Calculated properties

When a slab model of the (001) surface of CaGe (~8 Å thick) is calculated with LDA, the unit-cell edge length a is 4.427 Å, the b lattice parameter is 10.59 Å, the average nearest-neighbor distance ⟨d_NN⟩ is 2.778 Å and the distance between the outermost atomic planes is 6.224 Å.
When Zr2ScN3 (Immm, orthorhombic) is calculated with PET-OMat-S (machine-learned potential), the v_t (polycrystal) is 4.897 km/s and the elastic-constant Debye temperature T_D is 706.6 K.
When ordered K0.5Li0.5AuS(010) surface (Amm2, orthorhombic) (d_slab = 8.8 Å) is calculated with PBEsol (remark: doubtful: it includes the strain energy of another functional's geometry), the surface energy per unit area is 0.10 J/m².
We ran rev-vdW-DF2 on a 2D sheet of Ge2BiSb3Te8 (Pm, monoclinic) (1-layer) and found that its hole effective mass (harmonic mean over directions) is 0.416 m0.